Simulation summary

- Nd-substituted polar orthorhombic ZrO2 with Nd on 6.25% of cation sites and 1.56% of the O sites vacant to compensate it, (001) film at 0% biaxial strain, one quasi-random Zr30Nd2O63 cell, uniform polarization reversal with the polar and spacer layers swapping roles: PBEsol (remark: the same calculation in r2SCAN+rVV10 missed its lab check; real films switch at far lower fields) intrinsic coercive field from the maximum slope of the switching path, forward 7.8 MV/cm, ideal coercive field from the steepest point of the switching energy profile, backward 2.9 MV/cm
- amorphous In-Ga-Zn-O (In:Ga:Zn = 1:3:6), O atom (bonded to 1 In, 1 Ga and 2 Zn; 3.54 Å from the defect) at interstitial H (charge -1; as a hydroxyl; nearest metals Ga at 2.5 Å, Zn at 2.5 Å, In at 3.0 Å, In at 3.0 Å and Ga at 3.0 Å): HSE06 on r²SCAN geometries (remark: such values missed their lab check; a learned potential made the glass; it may ionize in a larger cell; metals trap two of the electrons, and in HSE06 such forms are almost never as stable as charge +1; the sign means little, as η is near 1) C_Q(¹⁷O) 4.70 MHz
- calcium-doped wurtzite ZnO (8.33% of cation sites), (0001) film at +2% biaxial strain, one quasi-random Zn44Ca4O48 cell, uniform polarization reversal through the layered hexagonal structure: r²SCAN+rVV10 (remark: this method missed its lab check; real films switch at far lower fields) intrinsic coercive field from the maximum slope of the switching path, forward 17.2 MV/cm, ideal coercive field from the steepest point of the switching energy profile, backward 17.2 MV/cm
- 4H-SiC(0001):OH (all top Si atoms singly terminated), surface O atom (bonded to Si, and to W of the adsorbate; 0.1 Å above the adsorbate-free surface's top heavy atom) beside the adsorbed product of the step O-H* + WF6 → O-WF5* + HF, coverage 1.02 per nm²: PBEsol ΔSCF on r²SCAN+rVV10 geometries (remark: its lab check passed, but had no case like this; an idealized termination; the product may have lower forms) O 1s binding energy (referenced to the vacuum level of the adsorbate-free surface, calibrated to one measured line) 537.11 eV
- reaction of SiHCl(OH)2 with H2O to form SiH(OH)3 and HCl in the gas phase: CCSD(T)//ωB97X-D3(BJ) ΔH_rxn at 298 K -13.0 kJ/mol
- 3C-SiC crystal (F-43m) with 3.0×10²¹ indium atoms per cubic centimeter incorporated on 6.25% of its carbon sites, periodic array of neutral dopants, at the undoped r2SCAN lattice, no spin-orbit coupling: r²SCAN (remark: not checked against measurements; the valence band edge is ill-defined) calculated center energy of the second-lowest majority-spin in-gap band relative to Ev 1.45 eV, calculated second-lowest majority-spin in-gap impurity band bottom above the VBM 1.02 eV, calculated second-lowest majority-spin in-gap impurity band, top above E_VBM 1.87 eV, filling fraction of the second-lowest in-gap impurity band in the majority-spin channel 83 %, In-projected weight of the second-lowest majority-spin impurity band within the bandgap 31 %, weight of the second-lowest majority-spin in-gap impurity band on the atoms neighboring In 24 %
- amorphous HfO2 with 6.7 OH per nm², N atom (bonded to 2 C and Al) of intact adsorbed Al(NMe2)3, coverage 0.84 per nm²: r²SCAN ΔSCF on r²SCAN+rVV10 geometries (remark: not checked against measurements; one small patch, and a learned potential made the glass; at best metastable, as a reacted form is lower) N 1s XPS chemical shift from N bound to 2 C and one Al in gas-phase Al[N(CH3)2]3 -1.02 eV, initial-state part of the N 1s shift (relative to N bonded to 2 C and Al in gaseous Al(NMe2)3) -0.33 eV, final-state (screening) part of the N 1s shift (relative to N bonded to 2 C and Al in gaseous Al(NMe2)3) -0.69 eV
- hexagonal lanthanum oxide (space group #164), silicon–vacancy complex (SiLa–VO), charge +2, spin 1/2, on the O site with 6 La at a mean 2.73 Å, about Cs symmetry, nucleus: La with 6 O at 2.32 to 2.70 Å, 4.14 Å from the atom with the most spin, mean of 2 alike: PBEsol on HSE06 geometries (remark: the isotropic part lacks core polarization) ¹³⁹La Fermi contact hyperfine coupling 130 MHz, ¹³⁹La dipolar hyperfine term A_dip (A∥ = A_iso + 2A_dip) 15.1 MHz